{"compound": "the gas-phase reaction Ru(EtCp)(dmpd) + Si(OH)4 → Ru(OSi(OH)3)(EtCp) + Hdmpd", "system": "second reactant: a molecular model of a silanol, in a model with no Si-H; surface modeled: silica; Hdmpd: 2,4-dimethyl-1,3-pentadiene, dmpd: 2,4-dimethylpentadienyl", "method": "ωB97M-V//ωB97X-D3(BJ)", "remark": "not checked against measurements; the saddle lies below the separated products; part of the path wasn't followed, so the barrier may be higher", "activation enthalpy at 298 K (from separated reactants, singlet path) [kJ/mol]": 68.1}